Calculated properties

| Crystal | System | Theory | Remark | Solute-to-nearest-Co distance for the B solute [Å] | Solute-to-nearest-Si distance for the B solute [Å] | Solute-to-nearest-Ta distance for the B solute [Å] | Bader partial charge of the B impurity atom [e] | Site volume of the B solute from Voronoi tessellation [Å³] |
|---|---|---|---|---|---|---|---|---|
| B substituting for Si at the coincidence interface of Si-terminated CoSi2(111) with bcc Ta(110) | most stable site, 1 solute atom per 1.22 nm² of interface area, commensurate at 5:8 surface cells, rotation 24.7°, ε(Ta) = 0.5% and -1.5% | r2SCAN meta-GGA | an idealized interface, with no sites tried inside the Ta | 1.91 | 2.18 | 2.35 | -0.55 | 10.4 |